Computed values

1. C7H8O4 (P21/c): hybrid DFT (HSE06) calculated minimum direct energy gap 6.36 eV, calculated SOC-corrected band gap 6.27 eV
2. BiCl₂I (C2/m): r²SCAN+rVV10 calculated minimum direct energy gap 2.98 eV, calculated SOC-corrected band gap 1.89 eV
3. OSe₃Te (P1): hybrid DFT (HSE06) calculated minimum direct energy gap 2.07 eV, calculated SOC-corrected band gap 1.98 eV, calculated minimum direct band gap with spin-orbit coupling 2.05 eV
4. CuF₁₁PdZr₂ (C2/m): hybrid DFT (HSE06) calculated minimum direct energy gap 0.44 eV
5. Bi₂MoO₆ (Pca2₁): GW (G₀W₀@r²SCAN) calculated minimum direct energy gap 3.68 eV, Z_VBM 0.75, renormalisation factor Z at the conduction-band minimum 0.77, calculated SOC-corrected band gap 3.62 eV, calculated minimum direct band gap with spin-orbit coupling 3.66 eV; vs expt.: band gap 2.7 eV (approximate value)
6. La₂O₇Tc₂ (Fd3̄m): hybrid DFT (HSE06) calculated minimum direct energy gap 2.92 eV
7. Li₃MnO₄ (Pmn2₁): hybrid DFT (HSE06) calculated minimum direct energy gap 3.53 eV
8. C₁₆H₁₂N₂O₅Pb (C2/c): r²SCAN+rVV10 calculated minimum direct energy gap 2.25 eV, calculated SOC-corrected band gap 2.16 eV
9. PoRb₃Se₃Ta (R3m): r²SCAN+rVV10 calculated minimum direct energy gap 2.28 eV, calculated SOC-corrected band gap 1.85 eV
10. β-As₂Mg₃: DFT (r2SCAN) calculated minimum direct energy gap 1.69 eV; vs expt.: As2Mg3 (cubic, Ia-3): band gap 2.6 eV
11. Ba₂InSe₅Yb (Cmc2₁): hybrid DFT (HSE06) calculated minimum direct energy gap 1.50 eV
12. CaF₈Y₂ (Fmm2): hybrid DFT (HSE06) calculated minimum direct energy gap 9.52 eV, calculated SOC-corrected band gap 9.50 eV